{"formula": "zirconium vanadium nitride ZrVN2", "sg": "P4/mmm", "xc": "MACE-MPA-0 (machine-learned potential)", "single-crystal elastic constant C44 [GPa]": 81.99, "Voigt-Reuss-Hill Poisson ratio ν_VRH": 0.309, "aggregate compressional wave velocity VP [km s⁻¹]": 7.448, "transverse wave speed cT in a polycrystalline solid [km s⁻¹]": 3.916, "Debye temperature (elastic) [K]": 590.6}
{"formula": "ordered Hf0.25Zr0.75S2", "sg": "I-42m", "xc": "GFN1-xTB (tight binding)", "calculated minimum direct band gap [eV]": 0.704}
{"formula": "bismuth pentafluoride", "sg": "I4/m", "xc": "r2SCAN+D3(BJ)", "static relative permittivity": 6.9}
{"formula": "Al2NP", "sg": "R3m", "case": "+1% biaxial strain in the (0001) plane", "xc": "PBE+D3(BJ)", "total energy per atom referenced to zero strain [meV atom⁻¹]": 2.170, "avg. in-plane stress (+ = tension) [GPa]": 2.357}